First-principles data

HSE06 on r2SCAN+rVV10 geometries gives a freestanding (100)-oriented cubic fluorite CeO2 (Fm-3m) film 6 cation layers thick (biaxially strained by -2%, no adsorbates) (remark: this method missed its lab check; the k-mesh can miss a band edge) an IP (bulk VBM, average of both sides) of 8.38 eV.
one-shot HSE06 on r2SCAN+rVV10 orbitals and geometries predicts that a free-standing (112) slab of tetragonal (P42/nmc) Hf0.5Zr0.5O2 with 8 cation layers (orientation given in the axes of a 3.6 × 3.6 × 5.2 Å cell, Hf planes alternating with Zr planes, 1 HCl per surface, in-plane cell area 37 Å²) (remark: not checked against measurements; it may have no barrier to the lower form; sensitive to the arrangement of H; only metastable; the k-mesh can miss a band edge) has an ionisation potential referenced to the higher of the two faces' vacuum levels of 9.19 eV, an ionisation potential referenced to the lower of the two faces' vacuum levels of 9.05 eV, an electron affinity (EA) at the higher-vacuum-level face of 3.52 eV, an E_EA on the low-vacuum-level side of the slab of 3.38 eV and a calculated energy band gap (counting any surface states) of 5.67 eV.
r2SCAN+rVV10 gives a Pbcn HfO2 (010) slab in vacuum (6 cation layers) (indexed with a = 4.9 Å, b = 5.7 Å, c = 5.2 Å, coverage of 2 H2O per 25 Å² on each surface) (remark: the same calculation in HSE06 missed its lab check; it may have no barrier to the lower form; sensitive to the arrangement of H; only metastable; the k-mesh can miss a band edge) an IE from the bulk valence band edge (higher-E_vac face) of 6.76 eV and a bulk-based ionization potential (IP) of the surface with lower E_vac of 6.73 eV.
r2SCAN+rVV10 predicts that a free-standing (-111) film of 6 cation layers cut from monoclinic (P21/c) HfO2 (with 2 H2O taken up on each face, doped with 1 Al for Hf and 1 interstitial H per 44 Å² cell, dopants in the middle layers) (remark: not checked against measurements; sensitive to the arrangement of H; the k-mesh can miss a band edge) has an ionisation potential referenced to the higher of the two faces' vacuum levels of 6.52 eV, an ionisation potential referenced to the lower of the two faces' vacuum levels of 6.29 eV, an electron affinity (EA) at the higher-vacuum-level face of 1.98 eV, an E_EA on the low-vacuum-level side of the slab of 1.75 eV and a calculated energy band gap (counting any surface states) of 4.54 eV.
one-shot HSE06 on r2SCAN+rVV10 orbitals and geometries predicts that an unsupported (101) thin film of I41/amd anatase TiO2 with a thickness of 6 metal-atom layers (2×1, no adsorbates, 2 In_Ti + 1 V_O / 39 Å², dopants mid-film) (remark: not checked against measurements; the k-mesh can miss a band edge) has a VBM depth below the mean vacuum level of the two faces of 8.41 eV.
one-shot HSE06 on r2SCAN+rVV10 orbitals and geometries gives a free-standing (111) film of 6 cation layers cut from monoclinic (P21/c) Hf0.5Zr0.5O2 (Hf and Zr in alternate planes, bare, doped with 1 La for Hf and 1 interstitial H per 49 Å² cell, dopants in the second cation layer) (remark: not checked against measurements; the k-mesh can miss a band edge) an ionisation potential of the dopant-side surface of 7.38 eV, an ionization energy at the surface far from the dopants of 7.41 eV, a dopant-side electron affinity of 2.38 eV, an electron affinity (EA) at the face farther from the dopants of 2.41 eV and a calculated energy band gap (counting any surface states) of 5.00 eV.
r2SCAN+rVV10 gives a free-standing (100) slab of polar orthorhombic (Pca21) Hf0.5Zr0.5O2 with 6 cation layers (P along c, Hf/Zr alternating planes, 1×2, bare, 2×Nd_Hf and 1×V_O per 51 Å² cell, dopants in the top cation layer at the undoped film's lower-vacuum-level face) (remark: not checked against measurements; the doped film is only metastable; the k-mesh can miss a band edge; 4f levels left out) an IE at the face with the higher vacuum level in the undoped film of 7.59 eV, an IE at the face with the lower vacuum level in the undoped film of 5.70 eV, an electron affinity at the face with the higher vacuum level before doping of 3.93 eV, an electron affinity of the surface that had the lower vacuum level before doping of 2.05 eV and a calculated energy band gap (counting any surface states) of 3.65 eV.
r2SCAN+rVV10 gives a free-standing (001) slab of polar orthorhombic (Pca21) Hf0.5Zr0.5O2 with 6 cation layers (P along c, Hf and Zr in alternate planes, 1×2 periodicity, 2 OH⁻ on the positive polar surface and 2 H⁺ on the negative polar surface, doping 1 Zn_Hf and 1 V_O per 53 Å², dopant sites in the top cation layer of the negative polar surface) (remark: not checked against measurements; includes a lasting rearrangement of the host; sensitive to the arrangement of H; the k-mesh can miss a band edge) an ionization energy at the positive polar face of 6.57 eV, an IP on the negative side of the polarization of 6.50 eV, an electron affinity χ of the positively poled surface of 2.65 eV, a depth of the conduction band minimum below the vacuum level of the negative polar face of 2.58 eV and a calculated energy band gap (counting any surface states) of 3.91 eV.
r2SCAN+rVV10 gives a free-standing (111) slab of polar orthorhombic (Pca21) HfO2 with 6 cation layers (polarization along c, 1 OH⁻ added on the face P points toward and 1 H⁺ on the face it points away from, 2 Gd replacing Hf with 1 O vacancy per 45 Å² cell, dopants in the first cation layer of the face P points away from) (remark: not checked against measurements; includes a lasting rearrangement of the host; sensitive to the arrangement of H; the k-mesh can miss a band edge; 4f levels left out) an ionization energy at the positive polar face of 6.51 eV, an IP on the negative side of the polarization of 4.96 eV, an electron affinity χ of the positively poled surface of 2.69 eV, a depth of the conduction band minimum below the vacuum level of the negative polar face of 1.14 eV and a calculated energy band gap (counting any surface states) of 3.82 eV.
one-shot HSE06 on r2SCAN+rVV10 orbitals and geometries gives an isolated slab with 6 metal-atom layers built from bulk P21/c Hf0.5Zr0.5O2 in the (111) orientation (Hf and Zr in alternate planes, bare, doped with 1 Si for Hf per 49 Å² cell, dopants in the middle layers) (remark: not checked against measurements; the k-mesh can miss a band edge) an ionisation potential referenced to the higher of the two faces' vacuum levels of 7.90 eV, an ionisation potential referenced to the lower of the two faces' vacuum levels of 7.46 eV, an electron affinity (EA) at the higher-vacuum-level face of 2.76 eV, an E_EA on the low-vacuum-level side of the slab of 2.31 eV and a calculated energy band gap (counting any surface states) of 5.14 eV.
one-shot HSE06 on r2SCAN+rVV10 orbitals and geometries predicts that a free-standing (11-20) film of 10 cation layers cut from wurtzite (P63mc) AlN (with 4 H2O taken up on each face per 27 Å² cell) (remark: not checked against measurements; some molecules are loosely bound and turn easily; sensitive to the arrangement of H; the k-mesh can miss a band edge) has a VBM depth below the mean vacuum level of the two faces of 6.61 eV and an E_ea averaged over the two sides of 0.90 eV.
one-shot HSE06 on r2SCAN+rVV10 orbitals and geometries predicts that an unsupported (101) thin film of I41/amd anatase TiO2 with a thickness of 6 metal-atom layers (bare 2×1 supercell of 39 Å² with 2 Gd substituting for Ti and 1 O vacancy, dopants in cation layer 2 from the surface) (remark: not checked against measurements; the k-mesh can miss a band edge; 4f levels left out) has an ionisation potential of the dopant-side surface of 7.89 eV and an ionization energy at the surface far from the dopants of 8.39 eV.
one-shot HSE06 on r2SCAN+rVV10 orbitals and geometries gives a free-standing (100) nanosheet of β-Ga2O3 (C2/m) containing 6 layers of cations (Miller indices for a 12.2 × 3.0 × 5.8 Å cell, 2×1 supercell, unpassivated, 2 Mg_Ga + 1 V_O per 35 Å² cell, dopants in the surface cation layer) (remark: not checked against measurements; the k-mesh can miss a band edge) an ionisation potential of the dopant-side surface of 7.66 eV, an ionization energy at the surface far from the dopants of 7.90 eV, a dopant-side electron affinity of 3.81 eV, an electron affinity (EA) at the face farther from the dopants of 4.05 eV and a calculated energy band gap (counting any surface states) of 3.85 eV.
one-shot HSE06 on r2SCAN+rVV10 orbitals and geometries gives an isolated slab with 6 metal-atom layers built from bulk P21/c Hf0.5Zr0.5O2 in the (001) orientation (Hf–Zr plane-alternated film, 2×1 periodicity, bare, 1 Ba_Hf and 1 V_O per cell of area 53 Å², dopants in the second cation layer on the lower-vacuum-level side of the undoped film) (remark: not checked against measurements; the k-mesh can miss a band edge) an IE at the face with the higher vacuum level in the undoped film of 8.85 eV, an IE at the face with the lower vacuum level in the undoped film of 8.03 eV, an electron affinity at the face with the higher vacuum level before doping of 3.39 eV, an electron affinity of the surface that had the lower vacuum level before doping of 2.56 eV and a calculated energy band gap (counting any surface states) of 5.47 eV.
one-shot HSE06 on r2SCAN+rVV10 orbitals and geometries predicts that a free-standing (100) slab of polar orthorhombic (Pca21) ZrO2 with 6 cation layers (polar c axis, 1×2 surface cell (51 Å²), unpassivated, 2 Lu_Zr + 1 V_O per cell, Lu in the surface cation layer) (remark: not checked against measurements; the doped film is only metastable; the k-mesh can miss a band edge; 4f levels left out) has an ionisation potential of the dopant-side surface of 7.80 eV, an ionization energy at the surface far from the dopants of 8.34 eV, a dopant-side electron affinity of 2.72 eV, an electron affinity (EA) at the face farther from the dopants of 3.26 eV and a calculated energy band gap (counting any surface states) of 5.08 eV.
r2SCAN+rVV10 predicts that a substrate-free SnO2 film (tetragonal rutile, P42/mnm) with (110) orientation and 4 layers of cations (2×1 in-plane cell, uptake of 2 NH3 per face per 43 Å²) (remark: the same calculation in HSE06 missed its lab check; sensitive to the arrangement of H; the k-mesh can miss a band edge) has an IP (bulk VBM, average of both sides) of 5.59 eV.
one-shot HSE06 on r2SCAN+rVV10 orbitals and geometries gives a free-standing (110) film of 6 cation layers cut from rutile (P42/mnm) SnO2 (2×1 cell, bare, doped with 2 Ga for Sn and 1 O vacancy per 43 Å² cell, dopants in the outermost cation layer) (remark: not checked against measurements; the k-mesh can miss a band edge) an ionisation potential of the dopant-side surface of 8.72 eV, an ionization energy at the surface far from the dopants of 8.63 eV, a dopant-side electron affinity of 6.31 eV, an electron affinity (EA) at the face farther from the dopants of 6.22 eV and a calculated energy band gap (counting any surface states) of 2.41 eV.
one-shot HSE06 on r2SCAN+rVV10 orbitals and geometries gives a free-standing (-201) nanosheet of β-Ga2O3 (C2/m) containing 6 layers of cations (1 × (O → 2 Cl) on every face per 45 Å² cell, 2×1 surface cell, indices w.r.t. the 12.2 × 3.0 × 5.8 Å cell) (remark: not checked against measurements; the k-mesh can miss a band edge) a VBM depth below the mean vacuum level of the two faces of 9.32 eV, an E_ea averaged over the two sides of 5.30 eV and a calculated energy band gap (counting any surface states) of 4.02 eV.
one-shot HSE06 on r2SCAN+rVV10 orbitals and geometries gives an unsupported (101) thin film of I41/amd anatase TiO2 with a thickness of 6 metal-atom layers (2×1, no adsorbates, 1 Ca_Ti + 1 V_O / 39 Å², dopants mid-film) (remark: not checked against measurements; the k-mesh can miss a band edge) an ionisation potential referenced to the higher of the two faces' vacuum levels of 8.41 eV and an ionisation potential referenced to the lower of the two faces' vacuum levels of 8.34 eV.
r2SCAN+rVV10 predicts that a free-standing (001) film of 6 cation layers cut from monoclinic (P21/c) HfO2 (2×1 cell, bare, doped with 1 Nb for Hf and 1 N for O per 53 Å² cell, dopants in the second cation layer) (remark: not checked against measurements; the k-mesh can miss a band edge) has an ionisation potential of the dopant-side surface of 7.25 eV, an ionization energy at the surface far from the dopants of 7.40 eV, a dopant-side electron affinity of 3.84 eV, an electron affinity (EA) at the face farther from the dopants of 3.99 eV and a calculated energy band gap (counting any surface states) of 3.41 eV.
r2SCAN+rVV10 gives a 6-cation-layer (01-11) free-standing slab of La2O3 in the hexagonal P-3m1 phase (indices based on a 3.9 × 3.9 × 6.1 Å unit cell, 2×1 supercell, coverage of 8 H2O per 55 Å² on each side) (remark: not checked against measurements; some molecules are loosely bound and turn easily; sensitive to the arrangement of H; the k-mesh can miss a band edge) a VBM depth below the mean vacuum level of the two faces of 5.19 eV, an E_ea averaged over the two sides of 0.96 eV and a calculated energy band gap (counting any surface states) of 4.23 eV.
one-shot HSE06 on r2SCAN+rVV10 orbitals and geometries predicts that an isolated slab with 6 metal-atom layers built from bulk P21/c ZrO2 in the (001) orientation (2×1 cell, bare, doped with 1 N for O and 1 F for O per 54 Å² cell, dopants in the middle layers) (remark: not checked against measurements; the k-mesh can miss a band edge) has an ionisation potential referenced to the higher of the two faces' vacuum levels of 8.48 eV, an ionisation potential referenced to the lower of the two faces' vacuum levels of 8.35 eV, an electron affinity (EA) at the higher-vacuum-level face of 3.47 eV, an E_EA on the low-vacuum-level side of the slab of 3.34 eV and a calculated energy band gap (counting any surface states) of 5.01 eV.
r2SCAN+rVV10 gives a free-standing (0001) film of 6 cation layers cut from hexagonal (P-3m1) La2O3 (indexed on a 3.9 × 3.9 × 6.1 Å cell, 2×2 cell, bare, doped with 1 Lu for La per 53 Å² cell, dopants in the second cation layer) (remark: not checked against measurements; the k-mesh can miss a band edge; 4f levels left out) an ionisation potential of the dopant-side surface of 5.55 eV, an ionization energy at the surface far from the dopants of 5.49 eV, a dopant-side electron affinity of 1.41 eV, an electron affinity (EA) at the face farther from the dopants of 1.36 eV and a calculated energy band gap (counting any surface states) of 4.13 eV.
one-shot HSE06 on r2SCAN+rVV10 orbitals and geometries gives a free-standing (-111) film of 6 cation layers cut from monoclinic (P21/c) ZrO2 (with 2 H2O taken up on each face, doped with 1 Ge for Zr per 44 Å² cell, dopants in the middle layers) (remark: not checked against measurements; sensitive to the arrangement of H; the k-mesh can miss a band edge) a VBM depth below the mean vacuum level of the two faces of 7.29 eV, an E_ea averaged over the two sides of 2.09 eV and a calculated energy band gap (counting any surface states) of 5.20 eV.